First-principles data

CaGe4O4 (I41/amd) by LAK → calculated band gap 0.8 eV
Ti2MnFePd2Al2 (P-4m2) by GGA-PBEsol → volume 13 Å³ per atom
dimercury difluoride (P6_3mc) by HSE06+D3(BJ) → density of states within about 0.2 eV of the Fermi level 0.202 states/eV per atom, mean Fermi velocity 9.590 10⁵ m/s
LaBaO2Br (I4mm) by GGA-PBEsol → elastic constant C11 94.46 GPa, elastic constant C12 28.85 GPa, elastic constant C13 16.96 GPa, elastic constant C33 45.76 GPa, elastic constant C44 0.18 GPa
LiYbCd (P-6m2) by r²SCAN-L → density of states within about 0.2 eV of the Fermi level 0.718 states/eV per atom
La2Al2Pb3Ge (P3m1), +1.6% uniaxial strain along [11-20], other dimensions held by WC → density of states within about 0.2 eV of the Fermi level 0.544 states/eV per atom
L12 ZrIr3, at 2 GPa by PET-OMAD-S (machine-learned potential) → shear modulus (Hill average) 154.1 GPa, Young's modulus (Hill average) 389.1 GPa, elastic constant C11 417.3 GPa, elastic constant C12 200.9 GPa, elastic constant C44 195.3 GPa, Poisson's ratio (Hill average) 0.263
Cu7Al (I4/mmm) by HSE12 → calculated band gap 0.0 eV
IrCoNi2Al4 (Amm2) by GGA-PBEsol → volume 12 Å³ per atom
V3Co4Si (Pmmm) by SOGGA → net moment 0.8 μB per atom
ordered IrPdSb0.5As0.5 (P4mm) by SevenNet-l3i5 (machine-learned potential) (remark: without LO-TO splitting) → top optical phonon 246 cm⁻¹
V2Si2O7 (Fd-3m) by GGA-PBEsol → energy of formation -2.5 eV per atom